Calculated properties

According to r²SCAN+rVV10//rev-vdW-DF2, the Al(CH$_3$)$_2$F adsorbate on W(110) (remark: the same calculation in rev-vdW-DF2 missed its lab check on binding energies; a bond is so stretched that an adsorbate may be little more than its pieces; some starts fell apart, so it may be short-lived) has a harmonic free energy of adsorption at 10 Pa (200 °C) of -0.99 eV, a harmonic free energy of adsorption at 10 Pa (300 °C) of -0.69 eV and a harmonic free energy of adsorption at 10 Pa (400 °C) of -0.40 eV.

According to PBE0-D3(BJ)/SMD//B3LYP-D4, Nb-N scission by HF₂⁻ at an oxidized Nb nitride surface (aqueous, cluster model NbO(OH)₂-NHNbO(OH)₂) (3 additional explicit waters, etchant concentration 1 mol/L, via initial coordination of the entering group to the metal) (remark: this method missed its lab check; the change with temperature is unreliable; the metal has fewer neighbors than in many solids, so may react far more easily than its film; the metal may hold too few waters; ωB97M-V's barriers on metals are below measured ones; forms with a further bridge, which can be much lower, were left out) has a log10 of the Eyring rate per bond in s⁻¹ (80 °C, 1 mol/L of etchant) of 9.4.

According to ωB97M-V//ωB97X-D3(BJ), the gas-phase DI channel e⁻ + GaH$_2$ → 2e⁻ + GaH⁺ + H (remark: not checked against measurements) has a thermochemical threshold energy at 0 K of 10.07 eV.

At the r²SCAN on HSE06 geometries level, a C–Pt defect pair (C$_\text{i}$–Pt$_\text{Si}$) in diamond cubic elemental silicon in Fd$\bar{3}$m, #227 (charge +1, spin 1/2, about Cs symmetry, nucleus: Si with 1 C at 1.81 Å and 3 Si at 2.34 to 2.39 Å, 1.81 Å from the atom with the most spin) (remark: the isotropic part lacks core polarization) shows an isotropic ²⁹Si hyperfine coupling a of 28.7 MHz and an axial ²⁹Si hyperfine coupling b (A∥ = a + 2b) of 0.99 MHz.

At the PBE0-D3(BJ)//ωB97X-D3(BJ) level, the reaction GeH$_4$(g) + e⁻ → GeH$_3$(g) + H⁻(g) (remark: not checked against measurements) shows a thermochemical threshold energy at 0 K of 2.88 eV.

At the r²SCAN+rVV10 level, wurtzite-type GaN with calcium substituted on 16.7% and germanium on 16.7% of the cation sites (zero external stress, random alloy modelled by one Ga$_{32}$Ca$_8$Ge$_8$N$_{48}$ SQS) shows a density of 5.411 g/cm³, an effective polar phonon frequency (perpendicular to c) of 501 cm-1 and an effective polar phonon frequency (along c) of 478 cm-1.

According to r²SCAN on HSE06 geometries, a Fe interstitial defect in hexagonal gallium(III) nitride (charge +3, spin 5/2, about C3v symmetry, nucleus: Ga with 4 N at 1.93 to 1.99 Å, 3.87 Å from the atom with the most spin, mean of 3 alike) (remark: the isotropic part lacks core polarization; in a test radical the isotropic part was over 25% off the all-electron value) has an isotropic ⁶⁹Ga hyperfine coupling a of -2.94 MHz and an axial ⁶⁹Ga hyperfine coupling b (A∥ = a + 2b) of 0.33 MHz.

According to r²SCAN ΔSCF on r²SCAN+rVV10 geometries, a C atom (bonded to H and 2 C, and to Co of the surface; one of 3 alike) of intact adsorbed benzene on bare Co(0001) (coverage 1.19 per nm²) (remark: its lab check passed, but had no case like this) has a core-level C 1s binding energy (from the Fermi level, calibrated to one measured line) of 284.24 eV.

At the r²SCAN level, Cu substituting for Al at the (101)[010] symmetric tilt grain boundary in θ-CuAl2 (substituting on the most open Al site, one antisite atom per 0.92 nm²) (remark: not checked against measurements; a lower structure of the clean boundary exists) shows a segregation energy from a substitutional site in bulk CuAl2 (negative if bound) of 0.15 eV.

At the transition-state theory on r²SCAN+rVV10 level, bis(cyclopentadienyl)ruthenium adsorbed on amorphous Al$_2$O$_3$ with 7.2 OH/nm² (1.11 nm² supercell, gas pressure 10 Pa) (remark: not checked against measurements; one patch of a glass that a learned potential made; the slab has a lower form) shows a log10 of the equilibrium fractional coverage by the intact molecule, ignoring reactions (250 °C) of -4.7.

At the HSE06-D3(BJ)//r²SCAN+rVV10 level, bis(ethylcyclopentadienyl)ruthenium adsorbed on a full inhibitor layer of HCOOH (bound by HCOOH + NH2* → CHO2* + NH3; 4.3 per nm²) on amorphous Si3N4 with 4.3 NH2 and 4.3 NH per nm² (1.16 nm² cell) (remark: not checked against measurements; one patch of a glass that a learned potential made; the slab has a lower form) shows a molecular adsorption energy (negative if bound) of -1.17 eV.

At the LC-ωPBE-D3(BJ)/SMD//B3LYP-D4 level, the aqueous cleavage of the Si-O bond of Si(OSi(OH)3)F2-OSi(OH)3 (a cluster model of SiO2) by water (3 additional explicit water molecules, pure water, associative mechanism) (remark: this method missed its lab check; in ωB97M-V/SMD it lies below a neighboring minimum, so is no barrier from that side) shows a Gibbs energy of the second transition state relative to the separated reactants (H transfer, 25 °C) of 21.3 kJ/mol.